First-principles data

Within DFT (PBEsol), a neutral vacant Ti site (Va(Ti)) in ordered Zr0.5Ti0.5N [R-3m, No. 166] (simulation box of 32 atoms) is found to have an electronic DOS in a window of about ±0.4 eV centered on the Fermi energy of 0.329 states/eV per atom.
The (10-10) surface of NiFe [R-3m] (4.3 Å film) was studied in DFT (PBEsol), where its net spin moment equals 1.76 μ_B/atom.
Pb incorporated on the Na sublattice (Pb(Na)) in ordered Na0.5Li0.5Ta0.5Nb0.5O3 [R3, No. 146] (substitution level 1/4) was studied in SevenNet-0+D3(BJ) (machine-learned potential), where its ΔE_sub equals 2.48 eV.
ordered Sc0.4In0.4Al0.2N [R3m, No. 160] was studied in PET-OMat-S (machine-learned potential), where its E_f equals -0.86 eV/atom.
A 2D sheet of InSb3SeS2Te3 was studied in HSE06@PBE (remark: doubtful), where its valence band maximum below the vacuum level equals 5.68 eV.
As measured, NbS2 (phase not stated) has a formation enthalpy of -356 kJ/mol (298.15 K). Within PBE+D3(BJ), 3R-NbS2 [R3m] is found to have an E_f of -1.19 eV/atom.
Within DFT (PBE), the (100) CoHgPd2O4 surface [C2/m, No. 12] (thickness t = 5.9 Å) (remark: doubtful: it includes the strain energy of another functional's geometry) is found to have a surface energy γ of 1.42 J/m².
Within DFT (PBE), the (110) Ru2NbTi surface [P4/mmm, No. 123] (thickness t = 6.5 Å) is found to have a WF of 4.50 eV.
VTaH [Cm, No. 8] was studied in DFT (PBEsol), where its minimum interatomic distance equals 1.767 Å.
Within PET-OMAD-S (machine-learned potential), Al2CS [R-3m, No. 166] is found to have a single-crystal elastic constant C44 of 83.61 GPa, a ν_VRH of 0.189, a polycrystalline longitudinal sound velocity of 9.598 km s⁻¹, a polycrystalline shear wave velocity of 5.946 km s⁻¹ and a Debye temperature Θ_D from the average sound velocity of 852.4 K.
P incorporated on the C sublattice (P(C)) in MAX-phase niobium gallium carbide (substitution level 1/8) was studied in WC, where its electronic DOS in a window of about ±0.4 eV centered on the Fermi energy equals 0.466 states/eV per atom.
ZrRuNiSi2 [F222] was studied in r2SCAN meta-GGA, where its V/N equals 14.5 A^3/atom.
The (001) surface plane of high-temperature clinoenstatite (magnesium metasilicate) [C2/c, No. 15] (thickness t = 9.9 Å) was studied in HSE06@PBE, where its CBM depth below vacuum equals 2.78 eV.
Within DFT (PBEsol), the (100) Rh5Ru surface [C2/m, No. 12] (thickness t = 22.7 Å) is found to have an average distance from each atom to its closest neighbor of 2.633 Å, a distance between the top and bottom atomic planes of the slab of 20.61 Å and a minimum interatomic distance of 2.594 Å.
Ga incorporated on the Sn sublattice (Ga(Sn)) in zincblende Sn0.5Ge0.5 (substitution level 1/16) was studied in DFT (PBEsol), where its ΔE_sub equals -0.03 eV.
A 2D sheet of titanium disulfide (TiS2) [P-3m1, No. 164] (thickness 1 layer) was studied in DFT-LDA (remark: doubtful), where its WF equals 5.99 eV.
Within MACE-MPA-0 (machine-learned potential), the (100) NiPdGeSi surface [Pmn2_1, No. 31] (thickness t = 5.0 Å) is found to have a surface energy γ of 1.30 J/m².
Within PET-OMat-S (machine-learned potential), ordered CoGe0.25Si0.75 [Pm, No. 6] is found to have an E_f of -0.42 eV/atom.
the (11-20) wurtzite silicon carbide surface (12.3 Å layer with hydrogen surface passivation) was studied in DFT-LDA, where its valence band maximum below the vacuum level equals 5.18 eV.
Within DFT (PBE), a neutral vacant Cr site (Va(Cr)) in O3-potassium chromium disulfide (simulation box of 28 atoms) is found to have a total spin magnetic moment of the cell of 15 μB and a largest single-site spin moment (m_max) of 2.658 μB.
Within DFT (PBE), ZrHfPbSrO6 [R3m, No. 160] is found to have an E_f of -2.93 eV/atom.
Within DFT (PBE), a (10-10) slab of tantalum hemicarbide (Ta2C) (~8 Å thick, outermost Ta replaced by V) is found to have a net spin moment of 0.36 μ_B/atom.
Within DFT (PBE), a 2D sheet of Si2Ge2H (F substitution at the outermost H sites) is found to have a valence band maximum below the vacuum level of 6.73 eV.
Sb incorporated on the Nb sublattice (Sb(Nb)) in ordered Ta0.5Nb0.5WC2 [P3m1, No. 156] (substitution level 1/4) was studied in DFT (PBE), where its electronic DOS in a window of about ±0.4 eV centered on the Fermi energy equals 0.387 states/eV per atom.